Simulation summary

formula	case	method	remark	H binding energy (positive if bound) relative to interstitial H 4.8 Å into GaN, Fermi level at the GaN VBM [eV]
F on N's site with added H near the interface of SiO2 on the polar faces of GaN	3.2 Å deep in GaN, interface 1, Ga-face (0001) GaN/SiO₂	r2SCAN	one site in one model; an unsure charge correction; its depth differs with its charge; not checked against measurements	0.04